Computed values

compound  space group  system  functional  remark  result
α-cristobalite SiO2(101) with 4.9 single silanols per nm²  -  band of the torsion of OH bonded to Si (the 3rd highest in wavenumber of 3 such; one mode per cell) at the reacting site after the step Si-O-H* + HfCl4 → Si-O-HfCl3* + HCl (earlier: SiCl4 binds at O-H and loses Cl as HCl, then H2O replaces the grafted group's Cl with OH, releasing HCl (three times)), 1.6 nm² cell  DFT-PBEsol  such values missed their lab check in r2SCAN+rVV10; the product may have lower forms; less sure, as it couples to atoms that were held  harm. freq. 548 cm^-1
amorphous Si$_{3}$N$_{4}$ at surface coverages of 4.3 nm⁻² for NH$_{2}$ and 4.3 nm⁻² for NH  -  band of the symmetric C-H stretch of CH3 bonded to N (mixed with the C-H stretch of CH3 bonded to N; the lower in wavenumber of 2 such; 4 modes per cell) at the reacting site after the step N-H* + Hf(NMe2)4 → N-Hf(NMe2)3* + HNMe2, A$_{cell}$ = 1.2 nm²  r2SCAN+rVV10  such values missed their lab check in r2SCAN+rVV10; one small patch, and a learned potential made the glass; the product may have lower forms  harmonic band position averaged over modes with intensities as weights 2915 cm^-1; anharmonic wavenumber estimated from a Morse potential 2786 cm^-1; ω$_{harm}$ (D in place of H) 2096 cm^-1
amorphous InGaZnO$_{4}$ surface model (OH coverage = 6.9 nm⁻²)  -  band of the bend of OH bonded to Ga and In (one mode per cell) at the reacting site after the step O-H* + O-HfCl3* → (O)2HfCl2* + HCl (earlier: HfCl4 binds at O-H and loses Cl as HCl), A$_{cell}$ = 1.2 nm²  DFT-PBEsol  such values missed their lab check in r2SCAN+rVV10; one small patch, and a learned potential made the glass; the product may have lower forms  harm. freq. 796 cm^-1
rhombohedral perovskite LaAlO$_{3}$  -  Hf$_\text{Al}$-H$_\text{i}$ complex, charge +1, C1 symmetry, local vibrational mode: the 2nd highest of 4, mainly a stretch of Hf-H  RPBE at r2SCAN's lattice  may depend on the cell's size and k-points  harm. freq. 1003 cm^-1
Ru(0001) with hcp-site O at one-quarter-monolayer coverage in a (2×2) arrangement  -  band of the rock of CH3 bonded to Si (mixed with the antisymmetric Si-C stretch of CH3 bonded to Si; the 2nd highest in wavenumber of 3 such; 2 modes per cell) at the reacting site after the step SiMe3(NMe2) → SiMe3* + NMe2*, A$_{cell}$ = 1.0 nm²  r2SCAN+rVV10  such values missed their lab check in r2SCAN+rVV10; the product may have lower forms  harmonic band position averaged over modes with intensities as weights 756 cm^-1; ω$_{harm}$ (D in place of H) 619 cm^-1
Si$_{0.5}$Ge$_{0.5}$(100), dimers OH-terminated on Si and H-terminated on Ge, alternating sides along the row  -  band of the bend of GeH bonded to Ge and two Si (2 modes per cell) at the reacting site before the step O-H* + MoO2Cl2 → O-MoO2Cl* + HCl, A$_{cell}$ = 1.2 nm²  r2SCAN+rVV10  one random arrangement of the alloy  harmonic band position averaged over modes with intensities as weights 562 cm^-1; ω$_{harm}$ (D in place of H) 401 cm^-1
monoclinic ZrO$_{2}$  P2$_{1}$/c  C$_\text{O}$-Ge$_\text{Zr}$ complex, charge +2, at a 3-fold site of O, C1 symmetry, local vibrational mode: the 2nd highest of 2  HSE06 at r2SCAN's lattice  its lab check passed, but had no case like this  harm. freq. 1392 cm^-1
bare Ir(111) surface  -  band of the symmetric C-H stretch of CH3 bonded to Si (3 modes per cell) at the reacting site before the step SiMe3* → SiMe2* + Me* (earlier: SiMe3(NMe2) dissociates at its bond to NMe2), A$_{cell}$ = 1.0 nm²  rev-vdW-DF2  such values missed their lab check in r2SCAN+rVV10  harmonic band position averaged over modes with intensities as weights 2904 cm^-1
α-Al2O3  R-3c  C on Al's site next to C on Al's site, charge +4, Ci symmetry, local vibrational mode: the 2nd highest of 6, shared by the defect's C and C  RPBE at r2SCAN's lattice  its lab check passed, but had no case like this  harm. freq. 1467 cm^-1
hydroxylated monoclinic HfO$_{2}$($\bar{1}$11) slab carrying 2.3 bridging and 2.3 terminal OH groups per square nanometer  -  band of the Hf-O stretch of O bonded to Hf and Mo (mixed with the antisymmetric Hf-O stretch of O bonded to three Hf and Mo; Mo-O stretch of O bonded to three Hf and Mo; one mode per cell) at the reacting site after the step O-H* + MoO2Cl2 → O-MoO2Cl* + HCl, A$_{cell}$ = 1.3 nm²  rev-vdW-DF2  such values missed their lab check in r2SCAN+rVV10; the product may have lower forms  harm. freq. 490 cm^-1
Si(001)-(2×1) surface terminated with hydrogen except at the reaction site  -  band of the wag of GeH2 bonded to Ge and Si (mixed with the twist of GeH2 bonded to Ge and Si; bend of SiH bonded to three Si; one mode per cell) at the reacting site after the step Ge2H6(g) → Ge2H5* + H* (at the two atoms of one dimer (bare Si and bare Si)), A$_{cell}$ = 2.4 nm²  r2SCAN+rVV10  the product may have lower forms  harm. freq. 616 cm^-1; ω$_{harm}$ (D in place of H) 447 cm^-1
2H-MoS2  P63/mmc  N on S's site next to Nb on Mo's site, 2H polytype, at the measured lattice, charge -1, Cs symmetry, local vibrational mode: the 3rd highest of 4  DFT-r2SCAN  -  harm. freq. 537 cm^-1; harmonic vibrational frequency with the defect's ¹⁴N replaced by ¹⁵N 520 cm^-1